Calculated properties

H_i near the SiO2/Si0.75Ge0.25(001) interface, Si0.75Ge0.25 strained to Si, 0.9 Å into the Si0.75Ge0.25 from interface 2, bonded to 2 Si at charge +1, bonded to 1 Si at charge -1 by HSE06 (remark: one site in one model; a metastable level; this method missed its lab check) -> defect transition level (+1/0) above EV of Si0.75Ge0.25 0.76 eV, E_CBM(Si0.75Ge0.25) − ε(+1/0) 0.15 eV, +1/0 CTL referenced to the VBM of amorphous SiO2 5.15 eV, EC − Et (+1/0, a-SiO2) 2.32 eV, defect transition level (0/-1) above EV of Si0.75Ge0.25 0.42 eV, E_CBM(Si0.75Ge0.25) − ε(0/-1) 0.49 eV
Cs + Lu system (two neutral atoms in free space), lowest electronic state found, head-on collision, by centre-of-mass energy by scalar-relativistic PBE0 (remark: not checked against measurements) -> turning-point distance for a collision energy of 1 eV 2.591 Å, turning-point distance for a collision energy of 3 eV 2.304 Å, turning-point distance for a collision energy of 10 eV 1.951 Å, turning-point distance for a collision energy of 30 eV 1.623 Å, turning-point distance for a collision energy of 100 eV 1.283 Å, turning-point distance for a collision energy of 300 eV 1.002 Å
Al2Au in Fm-3m, cubic, vacancy on the Al sublattice by r2SCAN + dilute-defect thermodynamics (remark: this method missed its lab check on diffusion in compounds) -> effective formation energy at 300 °C in the stoichiometric crystal 1.56 eV, apparent defect formation energy at 300 °C, 0.2 at.% excess Al 2.03 eV, apparent defect formation energy at 300 °C, 0.2 at.% excess Au 1.09 eV
product complex of the gas-phase ligand exchange Ru(C2H5)Cp(CO)2 + AlI3 → RuCpI(CO)2 + Al(C2H5)I2, singlet by ωB97X-D3(BJ) -> length of the Ru–C bond that is cleaved in the reaction 5.81 Å, bond order (Mayer) of the Ru–C bond broken on going from reactants to products 0.00, length of the Al–I bond that is cleaved in the reaction 2.66 Å, bond order (Mayer) of the Al–I bond broken on going from reactants to products 0.62, Ru–I distance (bond formed in the reaction) 2.66 Å, ruthenium-iodine bond order from Mayer analysis for the bond that the reaction forms 0.77